{"compound": "Sr3Fe2O5", "space_group": "Cmmm", "method": "r²SCAN+U shifted to the HSE06 gap", "refractive index at long wavelengths": 2.11, "electronic permittivity": 4.46, "refractive index at 589 nm": 2.25, "birefringence at long wavelengths": 0.191, "birefringence at 589 nm": 0.377, "onset of direct absorption at 1 per μm [eV]": 2.36}
{"compound": "Cs3NaIn2Br6", "space_group": "C2/m", "method": "r²SCAN+rVV10", "energy above hull [meV/atom]": 85, "cohesive energy [eV/atom]": 2.97, "density [g/cm³]": 4.04}